Crystal  Case  Theory  Remark  log10 of the site-normalised net rate (s⁻¹) at 150 °C, parallel reactions not considered  log10 of the site-normalised net rate (s⁻¹) at 250 °C, parallel reactions not considered  log10 of the site-normalised net rate (s⁻¹) at 350 °C, parallel reactions not considered
amorphous SiO2 film surface with an areal OH density of 4.1/nm²  reaction O-[C3H9Si]* + HfCp(OMe)3 → O-Hf(C5H5)(OMe)2* + [C3H9Si]OMe (HfCp(OMe)3 = (cyclopentadienyl)trimethoxohafnium) at a full inhibitor layer of (dimethylamino)trimethylsilane (bound by SiMe3(NMe2) + H* → SiC3H9* + C2H7N; 2.8 per nm²), 10 Pa gas pressure, 1.45 nm² cell  transition-state theory on ωB97M-V//r2SCAN+rVV10  not checked against measurements; one patch of a glass that a learned potential made; the slab has a lower form; with estimated vibrations  -14.1  -12.8  -11.9